DFT results

According to B3LYP-D4/C-PCM, the second intermediate in the aqueous cleavage of the Si-Si bond of SiH2(OH)-SiH2SiH3 (a cluster model of silicon) by F⁻ (3 further explicit waters, etchant at 1 mol/L, associative path; at this point: with the bond broken and a new group on the center) has a Si-Si distance (bond to the leaving group) of 4.370 Å, a Si-F distance (new bond) of 1.632 Å and an angle between the new bond and the bond to the leaving group of 136 degrees.

According to HSE06, substitutional Al_Hf in a Mo(110)/m-HfO2(010)/Mo(110) stack with 5.6 excess O atoms per nm² (in monoclinic HfO2, 10.6 Å from the outermost electrode layer at interface 2, site with 7 O nearest neighbours, areal density 9.4×10¹³ cm⁻²) (remark: one site in one model; a hybrid's energy for a metal is a doubtful reference; not checked against measurements) has a formation energy at the electrode's Fermi level (against fcc Al and hcp Hf) of 2.43 eV.

According to LAK ΔSCF on r2SCAN geometries, an N atom (bonded to 5 Ti at 2.08 to 2.13 Å; 2.4 Å into the electrode from the electrode's outer plane) in a stack of m-phase HfO2(010) film between TiN(001) contacts with 7.5 added oxygen atoms per square nanometer (remark: atoms' shifts narrowly missed their lab check; one small model of the interface) has a core-level N 1s binding energy (from the Fermi level, calibrated to one measured line) of 396.51 eV and a core-level N 1s binding-energy shift (relative to the mean line inside the electrode) of -0.49 eV.

At the rev-vdW-DF2 level, Rh(acac)(cod) adsorbed on Rh(111) (acac: acetylacetonate, cod: 1,5-cyclooctadiene) shows a shortest bond from adsorbate Rh to surface Rh of 3.01 Å, a shortest bond from adsorbate C to surface Rh of 2.15 Å, a shortest bond from adsorbate O to surface Rh of 2.09 Å, a longest C-C bond length within the adsorbate of 1.54 Å, a longest Rh-O bond length within the adsorbate of 2.13 Å and a longest C-O bond length within the adsorbate of 1.39 Å.

At the r2SCAN+rVV10//rev-vdW-DF2 level, the dissociation of adsorbed CH3CH(CH3)NC(CH3)O into adsorbed CH3C(CH3)NC(CH3)O and H on Cu(111) (remark: not checked against measurements) shows a reaction energy (each species adsorbed separately) of 0.76 eV.

At the HSE06 (partly with r2SCAN force constants) + T-matrix and Boltzmann transport level, a Cu_i center in cubic BAs (F-43m) (+1 charge state, 1 × 10²⁰ defects per cm³, excluding phonon scattering by free carriers) (remark: the same calculation in r2SCAN missed its lab check on dopants that give free carriers) shows a lattice thermal conductivity at 300 K (with only the defect's force-constant change, as if it had no mass) of 224 W/(m K).

According to PBE0-D3(BJ)/SMD//B3LYP-D4 with 12 explicit outer waters, the aqueous equilibrium [Sb(OH)4]⁻ + HF ⇌ [SbF(OH)3]⁻ + H2O (remark: not checked against measurements, and ωB97M-V/SMD's mean absolute error on binding constants is 1.8 log units) has a log10 of the equilibrium constant at 25 °C of 8.3.

According to r2SCAN-D4//ωB97X-D3(BJ), the gas-phase dissociation Sb(CF3)2 → Sb(CF3) + CF3 (remark: not checked against measurements) has a bond dissociation energy at 0 K of 2.05 eV.

At the HSE06 level, a Re_Zr center in monoclinic ZrO2 (P2_1/c) (ground-state configuration in each charge state) (remark: the supercell may bias an open shell's anisotropy; not checked against measurements) shows a change in formation energy at a hydrostatic volume change of -1.5% (charge +1, Fermi level at the valence band top) of -112 meV, a change in formation energy at a hydrostatic volume change of +1.5% (charge +1, Fermi level at the valence band top) of 102 meV, a change in formation energy at -2% biaxial strain in the (001) plane (charge +1, Fermi level at the valence band top) of -297 meV, a change in formation energy at +2% biaxial strain in the (001) plane (charge +1, Fermi level at the valence band top) of 186 meV, a change in formation energy at -1% strain under uniaxial stress along [100] (charge +1, Fermi level at the valence band top) of -54 meV and a change in formation energy at +1% strain under uniaxial stress along [100] (charge +1, Fermi level at the valence band top) of 53 meV.

According to r2SCAN on r2SCAN+rVV10 geometries, a surface N atom (bonded to 3 Al, and to Al of the adsorbate; 1.6 Å below the adsorbate-free surface's top heavy atom) beside the adsorbed product of the step N-H* + N-AlEt2* → (N)2AlEt* + C2H6 (earlier: AlEt3 monomer binds at N-H and loses Et as C2H6) on AlN(10-10) with one NH2 on each surface Al atom and one H on each surface N atom (surface coverage 1.08 nm⁻²) (remark: the product may have lower forms) has a Bader charge of N (ground state) of -2.39 e and a Bader charge of N (with the core hole, counting its charge) of -1.77 e.

At the r2SCAN level, an O atom (bonded to 3 In and 1 Zn; 2.71 Å from the defect) at an O vacancy (charge 0; the missing O was bonded to 3 In and 1 Zn; nearest metals In at 1.7 Å, Zn at 1.7 Å, In at 2.3 Å, In at 2.6 Å and Ga at 3.6 Å) in non-crystalline InGaZnO4 (remark: such values missed their lab check; a learned potential made the glass) shows a quadrupole coupling C_Q of ¹⁷O of 2.73 MHz and a field-gradient asymmetry η of 0.61.

At the PBEsol on r2SCAN+rVV10 geometries level, Ruddlesden-Popper Ba3Zr2O7 ((001) film at 0% biaxial strain, space group I4/mmm, the ideal Ruddlesden-Popper cell's axes a ≤ b) (remark: not checked against measurements; functionals give different space groups) shows a mean Born effective charge of Ba along a of 2.61 e, a mean Born effective charge of Ba along b of 2.61 e, a mean Born effective charge of Ba along c of 2.92 e, a mean Born effective charge of Zr along a of 5.98 e, a mean Born effective charge of Zr along b of 5.98 e and a mean Born effective charge of Zr along c of 5.53 e.